With DFT-HSE06, we obtain for substitutional As on the Si site (AsSi) in ThCr2Si2-type GdIr2Si2 (1 of 10 replaced) (remark: not the ground state) a substitutional energy of 0.96 eV.
With DFT-r2SCAN, we obtain for substitutional Pb on the Al site (PbAl) in MnAl (manganese aluminum) (space group P4/mmm) (1 of 16 replaced) (remark: doubtful: it includes the strain energy of another functional's geometry) a substitutional energy of 2.41 eV.
With DFT-r2SCAN, we obtain for Ni substituting for Al in Au5Ag5Al2 (space group C2/m) (1 in 6) (remark: doubtful) a substitutional energy of 0.98 eV.
Calculations on Rb substituting for Ba in BaCa2Au2 (space group Cmc21) (1 in 6) with DFT-r2SCAN yield a substitutional energy of 0.85 eV.
Calculations on substitutional Ir on the Fe site (IrFe) (site 1 of 2) in hexagonal BaFeO3 (1 of 6 replaced) with mBEEF (remark: doubtful: it includes the strain energy of another functional's geometry) yield a substitutional energy of 2.63 eV.
With DFT-r2SCAN, we obtain for substitutional Y on the Nb site (YNb) (site 3 of 3) in Nb5Si3 (pentaniobium trisilicide) (space group Fmmm) (1 of 20 replaced) a substitutional energy of 0.85 eV.
Calculations on substitutional Nb on the Hf site (NbHf) in HfPdSi (space group Pnma) (1 of 8 replaced) with GAM yield a substitutional energy of 0.56 eV.
Calculations on Zn substituting for Hg (site 1 of 4) in MgCd3Hg4Te8 (space group Pm) (1 in 8) with DFT-PBEsol yield a substitutional energy of -0.45 eV.
Calculations on substitutional Ta on the Sn site (TaSn) in Sr2SnO4 (strontium orthostannate) (space group P4_2/ncm) (1 of 4 replaced) with DFT-HSE06 yield a substitutional energy of -2.48 eV.
With DFT-PBEsol, we obtain for substitutional S on the Te site (STe) in Sc6CuTe2 (space group P-62m) (1 of 6 replaced) a substitutional energy of -0.49 eV.
Calculations on substitutional Pt on the Zn site (PtZn) in chalcopyrite zinc tin arsenide (1 of 8 replaced) with SevenNet-l3i5 (machine-learned potential) yield a substitutional energy of 0.57 eV.
With optB88-vdW, we obtain for substitutional Rh on the W site (RhW) in SrWO4 (strontium tungstate) (space group C2/c) (1 of 4 replaced) (remark: doubtful: it includes the strain energy of another functional's geometry) a substitutional energy of 8.70 eV.